First-principles data

- Ti3SeS2 in Cm, (010) surface, 4.9 Å film: PET-MAD-S 1.6 (machine-learned potential) surface energy 1.4 J/m²
- orthorhombic HfTiN2 in Pmmn, orthorhombic, (001) facet, film thickness 15.8 Å: MACE-MPA-0 (machine-learned potential) surface energy 2.3 J/m²
- tetragonal Mg2ZnO3 in I4/mmm, tetragonal, (001) facet, film thickness 12.7 Å: DFT-PBE (remark: doubtful: it includes the strain energy of another functional's geometry) surface energy 0.8 J/m²
- tetragonal Bi2O2Se in I4/mmm, tetragonal, (100) facet, film thickness 7.7 Å: PET-OMAD-S (machine-learned potential) surface energy 0.6 J/m²
- cubic Zr in Fm-3m, cubic, (111) facet, film thickness 10.3 Å: DFT-PBE surface energy 1.5 J/m²; vs measured: Zr (α (hcp), P63/mmc): mean surface energy = 1.9 J/m²
- ZrTiSi2 in P21/m, (010) surface, 3.7 Å film: MACE-MPA-0 (machine-learned potential) surface energy 1.8 J/m²
- η-AuSn4 in Ccce, orthorhombic, (001) facet, film thickness 9.8 Å: SevenNet-l3i5 (machine-learned potential) surface energy 0.3 J/m²
- LaB6 in Pm-3m, (110) surface, 11.7 Å film: DFT (LDA) (remark: doubtful: it includes the strain energy of another functional's geometry) surface energy 3.2 J/m²
- orthorhombic HPbOBr in Pnma, orthorhombic, (100) facet, film thickness 3.6 Å: DFT-PBEsol surface energy 0.3 J/m²
- Fe2O3 in R-3c, (0001) surface, 8.8 Å film: DFT-PBEsol surface energy 1.5 J/m²; vs measured: Fe2O3 (haematite, R-3c): mean surface energy = 1.357 J/m² (surface free energy in vacuo)
- wurtzite CdS in P6_3mc, hexagonal, (10-10) facet, film thickness 7.2 Å: SevenNet-l3i5 (machine-learned potential) surface energy 0.3 J/m²
- orthorhombic SnGeO4 in Cmmm, orthorhombic, (100) facet, film thickness 9.7 Å: rigid-ion Morse (force field) surface energy 2.2 J/m²
- CuAl2-type Ta2Ni, (101) facet, film thickness 5.6 Å: PET-MAD-S 1.6 (machine-learned potential) surface energy 3.0 J/m²
- orthorhombic Co2PdNi in Pmmm, orthorhombic, (110) facet, film thickness 4.2 Å: DFT-PBEsol surface energy 2.0 J/m²
- C11b Cr2Al in I4/mmm, (110) surface, 8.4 Å film: PET-OMat-S (machine-learned potential) surface energy 2.3 J/m²
- NaCl-type LuBi, (001) facet, film thickness 9.2 Å: DFT (r2SCAN) surface energy 0.6 J/m²